Crystal  Functional  Remark  Energy relative to the free gas (at the transition state for passing through) [eV]  Barrier to pass through the sheet from its physisorption well [eV]
one N2 molecule on free-standing monolayer 1H-MoS2 with a vacancy of one Mo and all its six S neighbours  r²SCAN+rVV10  r2SCAN+rVV10 missed its lab check on the few such cases measured; the empty opening is metastable; the gas bonds to the opening on its way, and may stay there; the molecule can also react with the sheet  0.036  0.17
one O2 molecule on free-standing graphene with a divacancy whose 4 rim atoms are replaced by N  rev-vdW-DF2 on r²SCAN+rVV10 geometries  r2SCAN+rVV10 missed its lab check on the few such cases measured; the gas bonds to the opening on its way, and may stay there; the molecule splits and forms again on the way; the molecule can also react with the sheet; partly strain, at r2SCAN+rVV10's lattice constant  2.25  2.40